First-principles data

Calculations on hexagonal Hf5Tl2B8 in P-6m2 with DFT (r2SCAN) yield an elongation of the equilibrium shape of 1, a flatness of the equilibrium shape of 5.85, a share of the equilibrium shape on its main form of face of 75 %, a mean surface energy of the equilibrium shape of 0.89 J/m², a formation energy of a 5 nm particle of -0.679 eV per atom and a sphericity of the equilibrium shape of 0.58.
With DFT (r2SCAN), we obtain for orthorhombic ScMn2 in Cmcm a formation energy of -0.1 eV per atom.
Calculations on W3Ge in P4/mmm with DFT (r2SCAN) yield a formation energy of 0.1 eV per atom.
Calculations on monoclinic KMnS2 in C2/c with DFT (r2SCAN) yield a volume of 27 Å³ per atom.
Calculations on Ta6Ni16Ge3As4 in I4/mmm with DFT (r2SCAN) yield a formation energy of -0.3 eV per atom.
With r2SCAN+rVV10, we obtain for the (10-13) hexagonal Mg3SiTe surface in P6_3mc (remark: may be polar) a surface energy of 0.7 J/m².
Calculations on In7AsP6 in R3 with r2SCAN+rVV10 yield a formation energy of -0.3 eV per atom.
Calculations on the (100) tetragonal Y2NiRhBi2 surface in P-4m2 (NM calculation) with DFT (r2SCAN) yield a surface energy of 1.1 J/m².
Calculations on a neutral Ge-site vacancy (VGe) in triclinic Ca15Ge7Si2O32 in P1 with DFT (r2SCAN) yield a change of the net moment by a vacancy of 0.00 μB.
Calculations on tetragonal WMn4Ni8Cd8 in P4/m with DFT (r2SCAN) yield a formation energy of 0.1 eV per atom.
Calculations on tetragonal ordered TiOs2Sn0.5Si0.5 in P4/mmm with DFT (r2SCAN) yield a density of 14.32 g/cm³, an energy above competing phases of 73 meV/atom, a cohesive energy of 6.70 eV/atom and a states at Fermi level of 0.01 per eV per atom.
With r2SCAN+rVV10, we obtain for tetragonal Li6Ag4Cd2In7AsSe4S16 in I-4 a bulk modulus of 46 GPa.